{"compound": "Al5NP4", "space_group": "I-4, #82", "system": "V_P⁰, cell size N_atoms = 30", "method": "TPSS", "net spin moment of the cell [μB]": 1, "largest spin moment on one atom [μB]": 0.058}
{"compound": "PdIrCs2O6", "space_group": "P-3m1, #164", "system": "Cs_i⁰, cell size N_atoms = 30", "method": "HLE17", "remark": "not the ground state", "net spin moment of the cell [μB]": 8, "largest spin moment on one atom [μB]": 1.359}
{"compound": "Cu2SiO3", "space_group": "Cmc21", "system": "Al substituting for Si, 1 in 6", "method": "r2SCAN meta-GGA", "net spin moment of the cell [μB]": 1, "largest spin moment on one atom [μB]": 0.107}
{"compound": "IrAcH6", "space_group": "R-3m, #166", "system": "Zr_Ac, sublattice concentration 1/4", "method": "r2SCAN meta-GGA", "net spin moment of the cell [μB]": 1, "largest spin moment on one atom [μB]": 0.736}
{"compound": "Zn7S3Se4", "space_group": "R3m, #160", "system": "Bi_Se (site 2 of 4), sublattice concentration 1/12", "method": "DFT-LDA", "remark": "doubtful: the moment doesn't fit the electron count, so bands are partly filled on this k-mesh", "net spin moment of the cell [μB]": 0.554, "largest spin moment on one atom [μB]": 0.103}
{"compound": "Ba3CoTa2O9", "space_group": "P-3m1", "system": "Sn substituting for Ta, 1 in 4", "method": "BEEF-vdW", "net spin moment of the cell [μB]": 7, "largest spin moment on one atom [μB]": 2.809}
{"compound": "CrLi2O2F", "space_group": "P-3m1, #164", "system": "Co_Li, sublattice concentration 1/8", "method": "r2SCAN+rVV10", "remark": "not the ground state", "net spin moment of the cell [μB]": 14, "largest spin moment on one atom [μB]": 2.560}
{"compound": "ZnNi3Ca2Si4", "space_group": "C222, #21", "system": "Fe_Ni (4-fold site), sublattice concentration 1/9", "method": "r2SCAN meta-GGA", "remark": "doubtful", "net spin moment of the cell [μB]": 2.258}
{"compound": "Cu3Ga3SiSe8", "space_group": "P-4", "system": "Mn substituting for Cu (site 2 of 2), 1 in 6", "method": "DFT-LDA", "remark": "doubtful: the moment doesn't fit the electron count, so bands are partly filled on this k-mesh", "net spin moment of the cell [μB]": 4.218, "largest spin moment on one atom [μB]": 4.086}
{"compound": "perovskite GaYO3", "system": "Cd_Y, sublattice concentration 1/8", "method": "DFT-LDA", "net spin moment of the cell [μB]": 0.956, "largest spin moment on one atom [μB]": 0.137}
{"compound": "PtGaAgO4", "space_group": "Imma, #74", "system": "Cd_Ag, sublattice concentration 1/4", "method": "DFT-LDA", "remark": "doubtful", "net spin moment of the cell [μB]": 0.002, "largest spin moment on one atom [μB]": 0.000}
{"compound": "Ga2In4AsSb5", "space_group": "P3m1, #156", "system": "Hg_In (site 2 of 4), sublattice concentration 1/12", "method": "r2SCAN meta-GGA", "remark": "doubtful", "net spin moment of the cell [μB]": 0.095, "largest spin moment on one atom [μB]": 0.011}
{"compound": "BiMgRbCl6", "space_group": "P312, #149", "system": "Cl_i⁰, cell size N_atoms = 27", "method": "TASK", "net spin moment of the cell [μB]": 1, "largest spin moment on one atom [μB]": 0.377}
{"compound": "Ge3AsP2", "space_group": "C2/m", "system": "In substituting for Ge (next to 1 Ge and 3 P), 1 in 18", "method": "SCAN+rVV10", "remark": "doubtful", "net spin moment of the cell [μB]": 0.500, "largest spin moment on one atom [μB]": 0.053}
{"compound": "Zn2CdMg2O5", "space_group": "I-4m2, #119", "system": "Li_Cd, sublattice concentration 1/5", "method": "HSE12", "remark": "doubtful", "net spin moment of the cell [μB]": 1}
{"compound": "NaZnSO4F", "space_group": "C2/c", "system": "N substituting for O (site 2 of 2), 1 in 16", "method": "r2SCAN+D3(BJ)", "net spin moment of the cell [μB]": 1, "largest spin moment on one atom [μB]": 0.529}